DFT results

## ordered Hf0.5Zr0.5Si0.75Ge0.25 (Pm, monoclinic), +2.4% (001) biaxial strain
SCAN results
density of states within about 0.2 eV of the Fermi energy: 0.258 states/eV per atom

## ordered La4N2S1.5Se1.5 (Pm, monoclinic), -1.5% (001) biaxial strain
HSE06@PBE results
calculated minimum vertical band gap: 2.395 eV

## delta1-MoN
BLYP results
remark: doubtful: it includes the strain energy of another functional's geometry
enthalpy of formation: -0.19 eV per atom
lab value: MoN (phase not stated): formation enthalpy = -17 kcal/mol

## W2Sn2SSe7 (Pm)
PBE+SOC results
density of states within about 0.4 eV of the Fermi energy: 0.223 states/eV per atom